When NO/Si(100)-p(2×2), clean surface with buckled dimers (coverage 0.85 per nm², intact) is calculated with r²SCAN+rVV10, the vacuum level shift on adsorption is 0.11 eV and the magnitude of the adsorbate's Hirshfeld spin moment is 0.01 μB.